We ran r2SCAN on Mo2CoSn (Pnma) and found that its largest atomic moment is 1.31 μB, its magnetisation is 0.00 T and its size of the spin polarisation at Fermi level is 0.00 %.

We ran r2SCAN+rVV10 on Mg4SnO5 (I4/mmm) and found that its energy of formation is -2.6 eV per atom.

We ran HSE06 on Al₂GeO₅ (Pmmn, #59) and found that its volume is 10 Å³ per atom.

When PtCoFe₂ (P4/mmm, #123) is calculated with r2SCAN, the net moment is 2.1 μB per atom.

When Fe₄Nb₄TaAs₄ (I4/m, #87) is calculated with r2SCAN, the volume is 15 Å³ per atom.

When SnGe₂ (P6₃/mmc, #194) is calculated with r2SCAN, the energy of formation is 0.3 eV per atom.

When CoFe₃CeGe (P3m1, #156) is calculated with r2SCAN+rVV10, the energy of formation is -0.1 eV per atom.

When VBaC (Cm, #8) is calculated with r2SCAN, the volume is 27 Å³ per atom.

When Mn₂LaBaO₅ (P4/nmm, #129) is calculated with r2SCAN+U, the volume is 14 Å³ per atom.

When PdRhAs (P4/nmm, #129) is calculated with r2SCAN, the bulk modulus is 166 GPa.

We ran r2SCAN on Mo₂TaN₃ (Pmn2₁, #31) (ISPIN = 1) and found that its density is 11.12 g/cm³, its cohesive energy is 6.37 eV/atom and its states at Fermi level is 0.231 per eV per atom.

We ran r2SCAN on the (110) surface of Ge5Si3O16 (Cmmm) and found that its surface energy is 1.2 J/m².

We ran r2SCAN on Ta₆Hf₅Ba₄Li₂O₂₃ (P-3m1, #164) and found that its volume is 13 Å³ per atom.

We ran r2SCAN on Pd₃CoSc₄Sb₄ (P-43m, #215) and found that its shear modulus is 52 GPa and its Young's modulus is 134 GPa.

We ran r2SCAN+U on IrNi₂O₅ (Cc, #9) and found that its net moment is 0.1 μB per atom.

When Ag2HgZnBr4 (I-42m) is calculated with GW (G0W0 from HSE06), the theoretical band gap is 3.0 eV.

When Ni2Al2O5 (Pmma) is calculated with r2SCAN+U+rVV10, the volume is 9 Å³ per atom.

We ran r2SCAN+rVV10 on NbScSe₄ (C2/m, #12) and found that its largest atomic moment is 0.26 μB, its magnetisation is 0.00 T, its size of the spin polarisation at Fermi level is 0.00 % and its lead of parallel spins over the best other order is -6 meV per magnetic atom.

When MoCrO₄ (C2/m, #12) is calculated with r2SCAN+U, the net moment is 0.0 μB per atom.

When Bi₃InMnSc (P4/mbm, #127) is calculated with r2SCAN+rVV10, the volume is 25 Å³ per atom.

When RuAu₂O₆ (P-1, #2) is calculated with r2SCAN, the net moment is 0.0 μB per atom.

When CaYFe4Si4 (P4/mmm) is calculated with PBEsol (remark: the magnetic order is undecided), the largest atomic moment is 0.46 μB, the magnetisation is 0.15 T, the size of the spin polarisation at Fermi level is 48 % and the lead of parallel spins over the best other order is 3 meV per magnetic atom.

We ran r2SCAN on Zn₅Ru₄Sc₃ (P-3m1, #164) and found that its energy of formation is -0.3 eV per atom.

When NiHgSe₂ (R-3m, #166) is calculated with r2SCAN+rVV10, the volume is 20 Å³ per atom.

We ran r2SCANh on FeMn₂ZnSm₂Ba₂O₁₀ (P-4m2, #115) and found that its density is 6.77 g/cm³.

When Ti₂HfO₆ (P2/c, #13) is calculated with r2SCAN, the density is 6.44 g/cm³, the energy above competing phases is 13 meV/atom and the cohesive energy is 7.11 eV/atom.

When Ti8Si (Cmmm) is calculated with r2SCAN, the volume is 17 Å³ per atom.

We ran r2SCAN+rVV10 on SnIn₂ZnO₆ (P-3m1, #164) and found that its net moment is 0.0 μB per atom.

We ran HSE06 on MoFeNaO₅ (C2/c, #15) and found that its mean altermagnetic splitting in HSE06 is 0.049 eV.

When the NiFeY₃ (20-3) surface (C2/m, #12) (ISPIN = 1) is calculated with LDA, the surface energy is 1.0 J/m².

When Fr5BiH2 (Cmmm) is calculated with r2SCAN+rVV10, the theoretical band gap is 0.5 eV.

We ran r2SCAN+U on CrGaFe₂O₆ (Cm, #8) and found that its bulk modulus is 172 GPa.